Within r²SCAN, the (100) surface plane of La3Zn2Ga [Cmmm, orthorhombic] (5.2 Å slab) is found to have an electron work function of 2.7 eV.